{"formula": "grain-boundary diffusion of S along the (10-12)[1-210] symmetric tilt boundary of hcp Ru", "xc": "PBEsol", "remark": "the same calculation in r2SCAN missed its lab check", "segregation energy relative to the most stable site in bulk Ru (negative = favourable) [eV]": -1.53}